Computed values

According to PBE, a neutral vacancy on the Ti sublattice (VTi) in TiAl₃O₆ in R3, No. 146 (40-atom cell, from the pure elements) (remark: doubtful: it includes the strain energy of another functional's geometry) has an energy of formation of 1.06 eV.

At the LAK level, a neutral Cu interstitial in PtCuAl3 in P-3m1 (30-atom cell, from the pure elements) (remark: doubtful: it includes the strain energy of another functional's geometry) shows an energy of formation of 0.01 eV.

At the LDA level, a neutral C vacancy (next to 1 Nb, 4 Ta and 1 Ti) in TiTaNbC3 in I4mm (30-atom cell, from the pure elements) shows an energy of formation of 0.46 eV.

At the AM05 level, a neutral Zn-on-Cd antisite defect (ZnCd) (site 2 of 2) in ZnCd₅Te₆ in P31m, No. 157 (36-atom cell, from the pure elements) (remark: doubtful: it includes the strain energy of another functional's geometry) shows an energy of formation of 0.11 eV.

According to PET-OMAD-S (machine-learned potential), neutral interstitial Nb (Nbᵢ) in NbSeTe in P3m1, No. 156 (36-atom cell, from the pure elements) (remark: doubtful: it includes the strain energy of another functional's geometry) has an energy of formation of -0.52 eV.

According to PBEsol, a neutral Ge-on-Si antisite in zinc-blende SiGe in F-43m (32-atom cell, Ge-rich) has an energy of formation of 0.01 eV.

According to RPBE, a neutral vacancy on the S sublattice (VS) in wurtzite ZnS (under -0.5% of biaxial strain in the (0001) plane, 36-atom cell, Zn-rich) (remark: doubtful: it includes the strain energy of another functional's geometry) has an energy of formation of 1.66 eV.

At the MACE-MPA-0 (machine-learned potential) level, a neutral Cd-on-Au antisite defect (CdAu) (13-fold site) in γ-brass Au₅Cd₈ (26-atom cell, Au-rich) shows an energy of formation of 0.50 eV.

At the WC level, a neutral Sn-on-Se antisite (site 6 of 7) in SnGa4Se7 in Pc (24-atom cell, from the pure elements) (remark: doubtful: it includes the strain energy of another functional's geometry) shows an energy of formation of 1.95 eV.

According to PET-OMat-S (machine-learned potential), a neutral vacancy on the Ca sublattice (VCa) in CaLaSn in P6₃/mmc, No. 194 (36-atom cell, from the pure elements) has an energy of formation of 0.97 eV.

At the PET-OMAD-S (machine-learned potential) level, a neutral vacancy on the Si sublattice (VSi) in WSiC₂ in P3m1, No. 156 (36-atom cell, from the pure elements) shows an energy of formation of 3.99 eV.

According to r2SCAN, a neutral Ta-on-Ag antisite in Ta2AgCu3 in P3m1 (24-atom cell, from the pure elements) has an energy of formation of 1.25 eV.

According to MACE-MPA-0 (machine-learned potential), a neutral As-on-P antisite defect (AsP) in Al₄PAsSb₂ in R3m, No. 160 (32-atom cell, from the pure elements) has an energy of formation of 0.11 eV.

At the r2SCAN level, a neutral vacancy on the Si sublattice (VSi) (next to 1 Ge and 3 Sn) in ordered Sn₀.₅Ge₀.₂₅Si₀.₂₅ in P3m1, No. 156 (32-atom cell, from the pure elements) shows an energy of formation of 1.38 eV.

At the MACE-MPA-0 (machine-learned potential) level, a neutral In-on-Ga antisite defect (InGa) in CuAu-I ordered In₀.₅Ga₀.₅As (32-atom cell, from the pure elements) shows an energy of formation of 0.18 eV.

According to SCAN, neutral interstitial Sn (Snᵢ) in Sn₃PtSe₈ in P3̄m1, No. 164 (36-atom cell, from the pure elements) (remark: doubtful: it includes the strain energy of another functional's geometry) has an energy of formation of 0.77 eV.